Calculated properties

Formula	Space group	Method	O-site bond length averaged over the 6 nearest neighbours [Å]
monoclinic O4 Sc6 Te1	C2/m	DFT (r2SCAN)	2.327
Te4As3PO2	Cm	rVV10	2.549